Simulation summary

r2SCAN+SOC gives Ag5Al (Cmmm) a D(E) averaged from about 0.2 eV below to about 0.2 eV above EF of 0.284 states/eV per atom.